Compound & Space group & Case & Functional & Remark & Result & lab value \\
\hline
URuSn5 & P4/mmm & - & MACE-MPA-0 (machine-learned potential) & - & frequency of the lowest Γ-point optical mode (negative values denote imaginary frequencies) 70.57 1/cm & - \\
MgTaIr$_2$ & P4/mmm, No. 123 & - & PBEsol+SOC & - & frequency of the lowest Γ-point optical mode (negative values denote imaginary frequencies) 116.9 1/cm & - \\
In$_3$As$_2$Sb & P31m, No. 157 & - & PET-OMat-S+D3(BJ) (machine-learned potential) & - & frequency of the lowest Γ-point optical mode (negative values denote imaginary frequencies) 31.78 1/cm & - \\
FeCo15Ni4 & P4/mmm & - & MEAM (force field) & - & frequency of the lowest Γ-point optical mode (negative values denote imaginary frequencies) 66.56 1/cm & - \\
Zr$_2$Pt$_3$Pd$_3$ & Pmmm, No. 47 & - & SevenNet-l3i5 (machine-learned potential) & - & frequency of the lowest Γ-point optical mode (negative values denote imaginary frequencies) 74.83 1/cm & - \\
H-type La2Si2O7 & P-1 & -0.8% uniaxial strain along [010] & GGA-PBEsol & - & frequency of the lowest Γ-point optical mode (negative values denote imaginary frequencies) 49.07 1/cm; average high-frequency dielectric constant 3.772; static refractive index n(0) averaged over directions 1.942 & unstrained La2Si2O7 (phase not stated): refractive index = 1.762 (at 589 nm, greatest principal value) \\
Au2Ga & Fm-3m & - & PET-OMat-S (machine-learned potential) & - & frequency of the lowest Γ-point optical mode (negative values denote imaginary frequencies) 78.21 1/cm & - \\
V8CrMo & C2/m & - & MACE-MPA-0 (machine-learned potential) & - & frequency of the lowest Γ-point optical mode (negative values denote imaginary frequencies) 155.0 1/cm & - \\
C$_{24}$H$_{12}$Cl$_4$N$_4$O$_2$S$_8$ & P$\bar{1}$, No. 2 & - & r2SCAN+D3(BJ) & - & frequency of the lowest Γ-point optical mode (negative values denote imaginary frequencies) 34.42 1/cm & - \\
SrTe$_3$ & P$\bar{4}$2$_1$m, No. 113 & - & AM05 & doubtful: this method may have relaxed the cell to another structure than the given one & frequency of the lowest Γ-point optical mode (negative values denote imaginary frequencies) 13.55 1/cm & - \\
Hf$_8$Ru$_3$Zn & P4/mmm, No. 123 & - & MACE-MPA-0 (machine-learned potential) & - & frequency of the lowest Γ-point optical mode (negative values denote imaginary frequencies) 29.26 1/cm & - \\
Sn$_6$Si$_3$C & I$\bar{4}$m2, No. 119 & - & PET-OMat-S (machine-learned potential) & - & frequency of the lowest Γ-point optical mode (negative values denote imaginary frequencies) 35.58 1/cm & - \\
Sn$_7$Ge$_4$C & P3m1, No. 156 & - & PET-OMat-S (machine-learned potential) & - & frequency of the lowest Γ-point optical mode (negative values denote imaginary frequencies) 22.26 1/cm & - \\
FePt2Ag & P4/mmm & - & SevenNet-0 (machine-learned potential) & - & frequency of the lowest Γ-point optical mode (negative values denote imaginary frequencies) 69.21 1/cm & - \\
CaCrCl$_6$ & R$\bar{3}$, No. 148 & - & HSE06 hybrid DFT & - & frequency of the lowest Γ-point optical mode (negative values denote imaginary frequencies) 82.45 1/cm & - \\
TiIr$_2$Al$_5$ & I4/mmm, No. 139 & - & HSE06 hybrid DFT & - & frequency of the lowest Γ-point optical mode (negative values denote imaginary frequencies) 114.5 1/cm & - \\
ScNbP$_2$ & P4/mmm, No. 123 & - & PET-OMAD-S (machine-learned potential) & - & frequency of the lowest Γ-point optical mode (negative values denote imaginary frequencies) 90.26 1/cm & - \\
TaPd$_6$Al & P4/mmm, No. 123 & - & EAM (force field) & - & frequency of the lowest Γ-point optical mode (negative values denote imaginary frequencies) 84.85 1/cm & - \\
BaCdAu$_2$As$_2$ & P$\bar{3}$m1, No. 164 & - & PET-OMat-S (machine-learned potential) & - & frequency of the lowest Γ-point optical mode (negative values denote imaginary frequencies) 35.15 1/cm & - \\
FeScSrBaO6 & F-43m, #216 & - & HSE06 hybrid DFT & not the ground state & frequency of the lowest Γ-point optical mode (negative values denote imaginary frequencies) 107.1 1/cm & - \\
MnAl$_2$Si & P6$_3$/mmc, No. 194 & - & MACE-MPA-0 (machine-learned potential) & - & frequency of the lowest Γ-point optical mode (negative values denote imaginary frequencies) 140.9 1/cm & - \\
LiNbPtZn & F$\bar{4}$3m, No. 216 & - & N12 & - & frequency of the lowest Γ-point optical mode (negative values denote imaginary frequencies) 180.7 1/cm; linear birefringence (e-ray index minus o-ray index) 0.000 & - \\
Ba$_2$CoZnO$_2$S$_2$ & P3m1, No. 156 & - & CHGNet 0.3.0 (machine-learned potential) & - & frequency of the lowest Γ-point optical mode (negative values denote imaginary frequencies) 34.57 1/cm & - \\
Au$_7$Pb & Fm$\bar{3}$m, No. 225 & - & EAM (force field) & - & frequency of the lowest Γ-point optical mode (negative values denote imaginary frequencies) 21.74 1/cm & - \\
Sr$_3$Tl & P4/mmm, No. 123 & - & GGA-PBEsol & - & frequency of the lowest Γ-point optical mode (negative values denote imaginary frequencies) 50.91 1/cm & - \\
CoAl$_2$ & Fm$\bar{3}$m, No. 225 & - & EAM (force field) & - & frequency of the lowest Γ-point optical mode (negative values denote imaginary frequencies) 237.8 1/cm & - \\
NaRhS$_2$ & P$\bar{3}$m1, No. 164 & - & GGA-PBEsol & - & frequency of the lowest Γ-point optical mode (negative values denote imaginary frequencies) 123.5 1/cm & - \\
HfV2SiC4 & P3m1 & - & PET-OMAD-S (machine-learned potential) & - & frequency of the lowest Γ-point optical mode (negative values denote imaginary frequencies) 85.99 1/cm & - \\
La$_3$YAu$_4$Sn$_4$ & C2/m, No. 12 & - & PET-OMat-S (machine-learned potential) & - & frequency of the lowest Γ-point optical mode (negative values denote imaginary frequencies) -49.63 1/cm & - \\
MoCd$_{12}$ & Im$\bar{3}$, No. 204 & - & MACE-MPA-0 (machine-learned potential) & - & frequency of the lowest Γ-point optical mode (negative values denote imaginary frequencies) 35.15 1/cm & - \\
BeHg$_2$Te$_3$ & Cmc2$_1$, No. 36 & - & GGA-PBEsol & - & frequency of the lowest Γ-point optical mode (negative values denote imaginary frequencies) 23.91 1/cm; strong-absorption edge at α = 10 × 10⁴ cm⁻¹ 1.730 eV; R at 589 nm 45.43 %; n(589 nm) 4.665; n(193 nm) 1.235; optical constant k at λ = 193 nm 2.212 & - \\
Fe2Al3Sn & Fd-3m & - & SevenNet-l3i5 (machine-learned potential) & - & frequency of the lowest Γ-point optical mode (negative values denote imaginary frequencies) -25.10 1/cm & - \\